r2SCAN meta-GGA predicts that the (1 0 0) surface plane of tetragonal Pb4Pt (P4/nbm) (13.4 Å film) has an electron work function of 3.89 eV.
DFT-LDA gives an isolated sheet of monoclinic ZrHfSe2Te2 (Pm) (2 layers) (remark: doubtful) an electron work function of 5.19 eV.
optB88-vdW gives Mo2S3Se (P21/m) (remark: doubtful) an electron effective mass of 0.68 m₀.
DFT (PBE) gives Sr2Ca2SiGe (Pmn21) (remark: doubtful: it includes the strain energy of another functional's geometry) a formation energy from the elements of -0.52 eV/atom.
DFT (PBEsol) predicts that the (1 1 0) surface plane of tetragonal HgK2O2 (I4/mmm) (8.3 Å film) has a VBM depth below vacuum of 4.21 eV.
DFT (PBEsol) gives the (11-20) surface plane of rhombohedral AsP (R3m) (21.8 Å film) an electron work function of 4.85 eV.
PBE+D3(BJ) gives the Cu_Cd defect in tetragonal CdTeMoO6 (P-42_1m) (1 in 4) a calculated width of the largest electronic gap close to EF of 2.090 eV and a calculated HOMO-LUMO gap of 0.357 eV. In experiments on undoped CdTeMoO6 (tetragonal, P-421m), the band gap is 3.59 eV.
DFT (PBE) predicts that La3Y3Nb2O14 (C2) (remark: doubtful: it includes the strain energy of another functional's geometry) has a formation energy from the elements of -3.34 eV/atom.